DFT results

* zinc-blende SiGe (F-43m): DFT-HSE06 calculated smallest direct gap 2.240 eV